Calculated properties

Compound & Space group & Case & Theory & Remark & Result \\
\hline
Zn5Pt6Zr & Cmmm & - & vdW-DF2 & doubtful: it includes the strain energy of another functional's geometry & enthalpy of formation -0.5 eV/atom \\
La2Pd5Si2 & P4/mmm & neutral La vacancy (12-fold site), 36-atom cell & hybrid DFT (HSE06) & - & density of electronic states g(E) within roughly 0.4 eV on either side of the Fermi level 0.430 states/eV per atom \\
BiCu2LaO2Te2 & P4mm & magnesium at the bismuth position (Mg_Bi), 1 in 4 & PET-OMAD-S (machine-learned potential) & - & ΔE_sub -2.3 eV \\
CoCr2B2 & P4/mbm & (101) slab, 7.8 Å film & r2SCAN+rVV10 & - & electron work function 4.2 eV \\